- CdSe (space group P4_2/mnm, No. 136): PBEsol lowest ω_opt(Γ) (< 0 if imaginary) 12.64 1/cm